DFT results

Nb₃VO₁₀ (space group C2/c) by r²SCAN => incompressibility 38 GPa
TlGeCl₃ (space group P2₁2₁2₁) by r²SCAN+rVV10 => incompressibility 15 GPa
Na2Ge3P3 (space group C2/m) by r²SCAN => net magnetic moment μ 0.00 Bohr magnetons per atom
Au₄PaSb₃P₈F₄₈ (space group P1̄) by HSE06+D3 => calculated VBM–CBM gap 5.02 eV
(010)-oriented nickel digermanide surface (space group Pnnm), without spin polarization by r²SCAN => surface energy γ 0.95 J/m^2
Hf₂AsN₂ (space group C2/m) by HSEsol => formation energy from the elements -1.50 eV/atom
LiCa3AlAs2Se2 (space group P2/m), neutral Se vacancy by r²SCAN+rVV10 => change in net spin moment caused by a single vacancy 0.00 Bohr magnetons
Hf₃NbC₄ (space group Cmmm) by r²SCAN => net magnetic moment μ 0.00 Bohr magnetons per atom